compound & symmetry & theory & result \\
\hline
orthorhombic Nb1 O3 Sc1 & Pmmn & DFT (r2SCAN) & volume 11 Å³ per atom \\
PdGeSb2S6 & C2/m & r2SCAN+rVV10 & volume 25 Å³ per atom \\
orthorhombic C5 Ca2 Co5 Lu1 Y2 & Pmmm & DFT (r2SCAN) & net moment 0.0 μB per atom \\
NiAs-type PdTe & - & DFT (r2SCAN) & bulk modulus 105 GPa \\